## ruthenium (P63/mmc, #194), cleavage fracture on a (0001) plane decorated with Be_Ru substitutional defects, 3.95 Be per nm² or 1 per 4 primitive cells of the plane, neutral cell, cut between atomic planes 2.13 Å apart
r²SCAN results
cleavage stress σ at an opening of 0.25 Å (unrelaxed): 30.0 GPa
cleavage stress σ at an opening of 0.45 Å (unrelaxed): 35.9 GPa
cleavage stress σ at an opening of 0.52 Å (unrelaxed): 36.2 GPa
cleavage stress σ at an opening of 0.65 Å (unrelaxed): 35.4 GPa
cleavage stress σ at an opening of 0.9 Å (unrelaxed): 31.0 GPa
cleavage stress σ at an opening of 1.4 Å (unrelaxed): 19.3 GPa

## non-polar orthorhombic (Pbcn) HfO2 with In on 12.5% of the cation sites and compensating vacancies on 3.12% of the O sites, stress-free, one quasi-random Hf28In4O62 cell
r²SCAN+rVV10 results
remark: not checked against measurements
shortest lattice parameter of the pseudocubic cell: 4.934 Å
intermediate pseudocubic lattice parameter: 5.215 Å
longest pseudocubic lattice parameter: 5.678 Å

## polar orthorhombic (Pca21) ZrO2, (101) film at 0% biaxial strain
r²SCAN results
remark: not checked against measurements
mean static dielectric constant at fixed strain: 25.8
out-of-plane static dielectric constant at fixed strain: 24.8
direction-averaged optical permittivity: 5.04
static relative permittivity ε_r along the long axis a at constant strain: 21.9
clamped static relative permittivity along b: 28.1
static dielectric constant parallel to the polarization axis c at constant strain: 27.6

## the gas-phase reaction SiH3I → SiH2I + H
ωB97M(2)//PBE0-D3(BJ) results
bond strength as the dissociation enthalpy at T = 298 K: 377.7 kJ mol⁻¹

## iridium (Fm-3m, #225), shear displacement of 1/6[11-2] across the (111) slip plane, under 3% compressive strain along the plane's normal, counting the work against that constant stress
r²SCAN results
remark: not checked against measurements
γ_us (normal relaxation only): 890 mJ/m²
normalized displacement at the GSFE curve maximum, with atoms relaxed only normal to the fault plane: 0.56
ideal shear strength (atoms relaxed only normal to the slip plane): 16.15 GPa
generalized stacking fault energy (GSFE) at the end of the slip path, relaxed only normal to the fault plane: 437 mJ/m²

## In-Ga-Zn oxide (amorphous, 4:2:3 metal atomic ratio), H on metal at an O vacancy holding two H (charge 0)
LAK on r²SCAN geometries results
remark: such values missed their lab check, which had only other elements; a learned potential made the glass
mean magnitude of the ²H quadrupolar coupling constant C_Q over 10 sites: 0.062 MHz
smallest absolute ²H quadrupole coupling constant C_Q among 10 sites: 0.035 MHz
²H C_Q magnitude (max. of 10 sites): 0.097 MHz
spread (1 s.d.) in the absolute value of the nuclear quadrupole coupling constant C_Q of ²H among 10 sites: 0.020 MHz

## Sn2Sc (I41/amd, #141), r2SCAN structure
GGA-PBEsol results
G/A (ballistic) across (001): 0.290 ×10¹⁵ S/m²
G/A (ballistic) across (100): 0.524 ×10¹⁵ S/m²
G/A (ballistic) across (110): 0.509 ×10¹⁵ S/m²
G/A (ballistic) across (101): 0.522 ×10¹⁵ S/m²
G/A (ballistic) across (111): 0.508 ×10¹⁵ S/m²

## yttrium-doped HfO2 in the polar Pca2_1 phase, Y on 6.25% of cation sites with compensating V_O on 1.56% of O sites, (111) film at -2% biaxial strain, one quasi-random Hf30Y2O63 cell, single domain, axis 1 the long one and 3 along the polarization as counted from fluorite
LDA results
remark: not checked against measurements
C44: 91 GPa
C55: 95 GPa
C66: 135 GPa

## β-Si3N4(0001) with 6.0 NH2 and 6.0 NH per nm², C atom (in C6H19HfN4; bonded to 2 H, N and C; one of 2 alike) of the adsorbed product of the step N-Hf(NEtMe)3* + N2H4 → N-Hf(NEtMe)2(NHNH2)* + HNEtMe (earlier: Hf(NEtMe)4 binds at N-H and loses NEtMe as HNEtMe), coverage 0.67 per nm²
r²SCAN ΔSCF on r²SCAN+rVV10 geometries results
remark: its lab check passed, but had no case like this; the product may have lower forms
C 1s binding energy (referenced to the vacuum level of the adsorbate-free surface, calibrated to one measured line): 289.36 eV

## gas-phase dissociation Ru(C2Me2)(CO)3 → Ru(C2Me2)(CO)2 + CO, C2Me2: 2-butyne
r²SCAN-D4//ωB97X-D3(BJ) results
remark: not checked against measurements
ΔE_diss(0 K): 1.66 eV

## bare Cu(111), tetrakis(ethylmethylamido)hafnium adsorbed on a full inhibitor layer of acetic acid (bound by AcOH → C2H3O2* + ½ H2; 6.7 per nm²), 1.48 nm² cell
optB88-vdW//r²SCAN+rVV10 results
remark: not checked against measurements
energy of molecular adsorption, with negative values meaning bound: -0.81 eV

## Sb in place of one Si atom 0.5 Å below the Si-terminated tetragonal WSi2(112) surface
rev-vdW-DF2 results
remark: this method missed its lab check on pure metals
ΔE_sub (Sb from SbH3(g) − 3/2 H2(g), Si to Si(s)): -1.50 eV
E_segr from a like site at 4.4 Å depth to this site (negative if exothermic): -2.03 eV

## Co substituting for Ni at the Σ5 (310)[001] symmetric tilt grain boundary in CsCl-type NiAl, substituting on the most compressed Ni site, one solute atom per 0.78 nm²
r²SCAN results
remark: not checked against measurements
solute segregation energy, referenced to a substitutional site in bulk NiAl (negative values favour segregation): -0.02 eV

## hydrogen-occupied oxygen vacancy (one H) in a-In-Ga-Zn-O, metal atomic ratio In:Ga:Zn = 5:1:3
HSE results
remark: a learned potential made the glass; not checked against measurements; the RPA puts such levels lower in energy; leaves out sites that trap nothing; some of its traps are shallow in r2SCAN, and may ionise in a larger cell
standard deviation among sites of the thermodynamic charge transition level (+1/-1): 0.25 eV
site-to-site variation (standard deviation) of the +1/-1 level, after any energetically favorable hop at each charge: 0.28 eV

## C2H5* → CH3* + CH2* on Co/Si-terminated CoSi(100)
r²SCAN+rVV10//rev-vdW-DF2 results
remark: not checked against measurements; the slab's lower magnetic state isn't used
ΔE_r (each adsorbed species calculated separately): 0.21 eV

## aqueous equilibrium [TaO(OH)4(H2O)]⁻ + C4H6O6 ⇌ [Ta(C4H3O6)(OH)3]⁻ + 3 H2O, ligand, in any protonation state: L-tartrate
ωB97M-V/SMD//B3LYP-D4 with no outer waters results
remark: not checked against measurements, and ωB97M-V/SMD's mean absolute error on binding constants is 8.1 log units
logarithm of the equilibrium constant (log_10 K) at 25 °C: 18.6
ΔG° of reaction at 25 °C: -105.9 kJ mol⁻¹

## decomposition of adsorbed CHCCH to adsorbed CHC and adsorbed CH on the Mo(110) surface
r²SCAN+rVV10//rev-vdW-DF2 results
remark: the same calculation in rev-vdW-DF2 missed its lab check
activation energy (E_a) relative to the adsorbed reactant state: 0.51 eV

## isolated neutral Fe–Ge atom pair, lowest electronic state found, relative to the separate atoms
scalar-relativistic MP2 results
remark: not checked against measurements; far from CCSD(T), as second order isn't enough
potential energy of interaction with the atoms 1.4 Å apart: 11.78 eV

## amorphous Ta2O5 film surface with an areal OH density of 4.7/nm², tetrakis(ethylmethylamido)hafnium adsorbed, 1.27 nm² cell
ωB97M-V//r²SCAN+rVV10 results
remark: not checked against measurements; crowded by its periodic images; one patch of a glass that a learned potential made; the slab has a lower form
energy of molecular adsorption, with negative values meaning bound: -2.23 eV

## thermal ALD of RuSi on Ru/Si-terminated CsCl-type RuSi(110) from RuCp2, then SiHCl3, then H2, doses: 10 Pa for 2 s then 100 Pa for 10 s then 100 Pa for 10 s, with 5 s purges
a mean-field microkinetic model on rev-vdW-DF2 (worse than guessing on published processes) results
remark: this model missed its lab check; growth from the precursor alone may be false; the model has no sink for the precursor's carbon, so any that stays limits growth; no sign that the precursor is stable; some by-products' volatility is assumed; the precursor may go on decomposing, so the real window may end far lower; the film may be impure; the window has gaps; a dose's limit may be the assumed depth at some temperatures
ALD window upper limit (scan range 50–400 °C): 400 °C

## Si(001)-(2×1):H with one Ga atom immediately below the reaction site, which is itself not part of the H coverage, reaction Cl* + H* → HCl(g) (recombinative desorption) at the two atoms of one dimer (Si-Cl and Si-H), 2.36 nm² cell
r²SCAN+rVV10 results
ZPVE correction to the activation barrier: -0.11 eV
change in zero-point energy on reaction to the separated products: -0.06 eV

## hydrogenated amorphous silicon carbonitride (a-SiCN:H, 39 at.% H, Si36N22C28H54 cell), reaction Si-H + H2S → Si-SH + H2 of one molecule with one Si-H bond, at the bond with the lowest transition state found
r²SCAN on r²SCAN+rVV10 geometries results
remark: barely checked against measurements; the glass is a bond-switching model; probably about 0.2 eV too low, to judge by coupled cluster on molecules
reaction barrier measured from the molecule's most stable state beside the bond: 1.81 eV

## near-interface N vacancy in Si2N2O/Si(001), 0.2 Å into the Si from interface 1, total charge +1, reaction: the N vacancy + H2 → 2 H on its cations
r²SCAN + harmonic transition-state theory results
remark: one path at one site in one model; only H's modes are counted; no tunnelling; not checked against measurements
factor by which the forward reaction is faster with hydrogen than with deuterium at 125 °C: 2.9
factor by which the forward reaction is faster with hydrogen than with deuterium at 400 °C: 2.3
reverse H/D kinetic isotope effect at 125 °C: 2.2
reverse H/D kinetic isotope effect at 400 °C: 1.7

## splitting of surface-bound HBr into adsorbed bromine and hydrogen atoms on Si-terminated Mo5Si3(110)
r²SCAN+rVV10//rev-vdW-DF2 results
remark: not checked against measurements
ΔE_r (each adsorbed species calculated separately): -2.17 eV